DFT results

Ca2 O4 Sn1 in Pbam, #55 (-0.5% uniaxial strain along [001]) was studied in PET-MAD-S 1.6+D3(BJ) (machine-learned potential) (remark: without LO-TO splitting), where its highest zone-center phonon frequency equals 614 cm-1. Within PET-OMat-S (machine-learned potential), Chevrel phase Mo6CaS8 (+1.6% uniaxial strain along [0001], other dimensions held) is found to have an energy relative to the unstrained cell of 2.622 meV/atom and a uniaxial stress, positive in tension of 2.698 GPa. Heusler LiAg2Sn in Fm-3m, #225 was studied in DFT-r2SCAN, where its formation energy equals -0.21 eV/atom. Co5 Fe8 Pd3 in Cmm2, #35 (-3% biaxial strain in the (001) plane) was studied in PET-OMat-S (machine-learned potential), where its volume equals 12.1 Å³/atom.